[DFT-r2SCAN] Mg substituting for Al at the Σ3 (111)[1-10] symmetric tilt grain boundary in NiAl with the CsCl structure, on the most open Al site of the GB, 1 solute/0.57 nm² (remark: not checked against measurements): ΔE_seg from a substitutional site in bulk NiAl (negative = attractive) = -0.33 eV